{"compound": "Ba1 Ga2 O4", "space_group": "#88", "method": "PBEsol", "bulk modulus [GPa]": 107}
{"compound": "Ca5 S3 Se1 Te1", "space_group": "#8", "method": "PET-MAD-S 1.6 (machine-learned potential)", "remark": "without LO-TO splitting", "top optical phonon [cm-1]": 259}
{"compound": "Ge2 Pb1 Si2", "space_group": "#160", "system": "at the lattice parameters of SnGe2Si2", "method": "r2SCAN-L", "density of states within about 0.2 eV of the Fermi level [states/eV per atom]": 0.050}
{"compound": "ScZn2Al", "space_group": "P4/mmm", "system": "on the lattice of ScZn2Ga", "method": "optB86b-vdW", "density of states within about 0.2 eV of the Fermi level [states/eV per atom]": 0.638, "mean Fermi velocity [10⁵ m/s]": 5.240}
{"compound": "Cu1 In1 Ni1 Pd1", "space_group": "#119", "method": "PBEsol", "energy of formation [eV/atom]": -0.2}
{"compound": "Al3 In1 N3 P1", "space_group": "#38", "method": "PET-OMat-S (machine-learned potential)", "volume [Å³/atom]": 14}
{"compound": "Hf2TiSnS4Se4", "space_group": "C2/m", "method": "HSE06+D3(BJ)", "volume [Å³/atom]": 22}
{"compound": "Cl1 I5 Rb2 Zr1", "space_group": "#107", "method": "mBEEF", "remark": "doubtful", "mean electron mass [m_e]": 1.56}
{"compound": "Cu2 O1", "space_group": "#224", "system": "+4.5% [110]/[001] shear strain", "method": "LDA", "energy relative to the unstrained cell [meV/atom]": 0.280, "shear stress [GPa]": 0.171}
{"compound": "Ag1 Ga1 Ge1 O4", "space_group": "#82", "method": "PET-OMAD-S (machine-learned potential)", "volume [Å³/atom]": 15}
{"compound": "VIrPd", "space_group": "P63/mmc", "system": "on the lattice of VIrCo", "method": "r2SCAN", "calculated band gap [eV]": 0.0}
{"compound": "MgAl2SnO6", "space_group": "P-3m1", "method": "r2SCAN+D3(BJ)", "hole mass (harmonic mean over directions) [m_e]": 1.368}
{"compound": "MgRuSn", "space_group": "Pmmm", "method": "LDA", "lowest optical phonon at the zone centre (negative if imaginary) [cm⁻¹]": 123.4}
{"compound": "N1 Sc2", "space_group": "#164", "system": "at the lattice parameters of Sc2O", "method": "r2SCAN", "remark": "without LO-TO splitting", "top optical phonon [cm-1]": 460}
{"compound": "Ru1 W4", "space_group": "#87", "method": "PBEsol", "resistivity times mean free path, ρλ (in the basal plane) [10⁻¹⁶ Ω m²]": 8.474, "resistivity times mean free path, ρλ (along c) [10⁻¹⁶ Ω m²]": 6.104, "Poisson's ratio (Hill average)": 0.317, "longitudinal speed of sound in a polycrystal [km/s]": 5.234, "transverse speed of sound in a polycrystal [km/s]": 2.710, "elastic Debye temperature [K]": 363.6}
{"compound": "Ag1 Cu3", "space_group": "#139", "method": "optB86b-vdW", "calculated band gap [eV]": 0.0}